Simulation summary

Q: What does HSEsol give for zinc-blende ZnSe (under +1.8% shear between [110] and [001])?
A: The computed lowest direct bandgap is 2.223 eV.
Experimentally, unstrained ZnSe (F-43m) has a band gap of 2.7 eV (bulk).

Task: estimate the HSE06+D3 result for Br1 H1 I1 La1 (R3m, rhombohedral) (at 1 gigapascals).
Answer: computed band gap 4.35 eV

Task: estimate the DFT (PBEsol) result for F6 Fr2 Na1 Tl1 (Fm-3m, cubic) (remark: without LO-TO splitting).
Answer: ω_max(Γ) 436 cm⁻¹

Q: What does G0W0+BSE give for F1 H2 K2 Na1 (Cm, monoclinic)?
A: The electron–hole binding energy of the lowest direct excitonic state is 1.249 eV, the lowest optically allowed excitonic transition energy is 5.145 eV and the index of refraction at 589 nm (excitons included) is 1.624.

Task: estimate the DFT (PBEsol) result for Bi2 La5 Lu1 O6 (Cm, monoclinic) (remark: doubtful: the gap is so narrow that the bands may be inverted).
Answer: electron effective mass 1.31 m_e

Task: estimate the DFT (PBEsol) result for Hf1 N6 Ti5 (P4/mmm, tetragonal).
Answer: D(E) averaged from about 0.4 eV below to about 0.4 eV above E_F 0.388 states/eV per atom

Q: What does GAM give for Hg3 Se1 Te3 Zn1 (Pmm2, orthorhombic) ((001)-plane biaxial strain: +0.8%)?
A: The lowest ω_opt(Γ) (< 0 if imaginary) is 18.58 cm⁻¹.

Task: estimate the r2SCAN meta-GGA result for Be2 Cd4 S1 Te5 (P3m1, trigonal).
Answer: hole effective mass m_h* harmonically averaged over directions 0.303 m_e